Within SCAN, HgTi3 (Pm-3m) is found to have a ΔE_f of -0.20 eV atom⁻¹.
NaCl-type HfC (at 3 GPa) was studied in PET-OMAD-S (machine-learned potential), where its incompressibility equals 242 GPa. In experiments on HfC (Fm-3m) at ambient pressure, the bulk modulus is 241 GPa (298 K).